SiO$_{2}$ on (001)-oriented Si (structure model 3), Si dangling bond (backed by three Si, a centre of the Pb family) with Al in place of the Si near the interface, 0.9 Å into the Si from interface 1
functional: r²SCAN
remark: one site in one model; one charge is only metastable; the same calculation in HSE06 missed its lab check
thermodynamic charge-state transition energy (0/-1) from the top of the silicon valence band: 1.09 eV